Crystal, Space group, System, Functional, Result
CaSi2O5, P-1, "(011) surface, ending in Si over O, from the bulk band edges", hybrid DFT (HSE06), ionization energy 7.8 eV
WNiCa2O6, P2_1/c, "(001)-oriented surface, terminated by 2 O, with NiW beneath, from the bulk band edges", hybrid DFT (HSE06), EA 3.0 eV